Simulation summary

- a Ga vacancy near the interface of Al2O3 on In0.5Ga0.5As(110), 9.1 Å into the In0.5Ga0.5As from interface 2, the lower (110) face of In0.5Ga0.5As against Al2O3, at a site bonded to 4 As: r2SCAN (remark: one site in one model; a metastable level in HSE06; the same calculation in HSE06 missed its lab check) -1/-2 CTL relative to the In0.5Ga0.5As VBM 0.04 eV